| compound | case | theory | remark | mean length of the stretching bonds [Å] |
|---|---|---|---|---|
| α-cristobalite SiO2(101) surface with 4.9 single silanol groups per nm² | band of the Si-O stretch of O bonded to Hf and Si (mixed with the Hf-O stretch of O bonded to Hf and Si; one mode per cell) at the reacting site after the step O-HfBr3* + H → O-HfBr2* + HBr (earlier: HfBr4 binds at O-H and loses Br as HBr), 1.6 nm² surface cell | rev-vdW-DF2 | the product may have lower forms | 1.622 |